Calculated properties

r²SCAN gives CrGeO4 [I4_1md] an average volume per atom of 9.4 A^3/atom. r2SCAN+rVV10 gives Cd5OS4 [I-4m2] an average volume per atom of 22.8 A^3/atom.